DFT results

DFT (r2SCAN) predicts that HfNb5C4(100) surface (space group C2/m) (6.6 Å slab) has a mean distance to the nearest neighbour of 2.150 Å, a distance between the film's outermost nuclei of 4.719 Å and a shortest distance between two atoms of 2.111 Å.
PBEsol+SOC gives LaScZnIn (space group P42/mmc) a density of states within about 0.4 eV of the Fermi level of 0.932 states/eV per atom.
DFT (r2SCAN) gives Cs3KH4S2Se2 (space group P1) a volume of 31 Å³ per atom.
DFT (r2SCAN) gives Cd6Hg2PS7 (space group Cmm2) (middle dopant pair) (remark: doubtful: the moment doesn't fit the electron count, so bands are partly filled on this k-mesh) a net spin moment of the cell of 0.741 μB and a largest spin moment on one atom of 0.163 μB.
HISS gives a (010)-oriented slab of Co2Pt2NiAl (ca. 7 Å thick, in the ordered crystal's own setting, outermost Al sites occupied by Fe) a calculated band gap of 0.0 eV.
MS1 predicts that a neutral lithium interstitial (Li_i) in NbSi4C5 (space group P3m1) (relative to the pure elements, supercell of 70 atoms) (remark: doubtful: it includes the strain energy of another functional's geometry) has a defect formation energy of 0.6 eV.
HSE03 predicts that a neutral aluminum-on-silver antisite (Al_Ag) (site 3 of 4) in Ag8Al3 (space group C2/m) (supercell size: 33 atoms) has a density of states within about 0.4 eV of the Fermi level of 0.233 states/eV per atom.
DFT (r2SCAN) gives MgNi2As(010) surface (space group Cmcm) (9.6 Å slab) a work function of 3.7 eV.
DFT (r2SCAN) predicts that FeIr2Ni8(110) surface (space group C2/m) (6.8 Å slab) (remark: doubtful) has a work function of 4.7 eV.
hybrid DFT (HSE06) gives a neutral carbon interstitial (C_i) in In3Sn (space group Pm-3m) (supercell size: 32 atoms) (remark: doubtful) a density of states within about 0.4 eV of the Fermi level of 0.424 states/eV per atom.
mBEEF predicts that MoCrMnAl (space group F-43m) (remark: doubtful) has a density of states within about 0.4 eV of the Fermi level of 0.567 states/eV per atom, a spin polarisation near the Fermi level of -90.12 % and a largest spin moment on one atom of 1.933 μB.
GAM predicts that a substitutional phosphorus impurity at the germanium site (P_Ge) (site 3 of 6) in ordered Sn0.25Si0.25Ge0.5 (space group Pmm2) (1 of 16 replaced) has a calculated gap between filled and empty levels of 0.000 eV.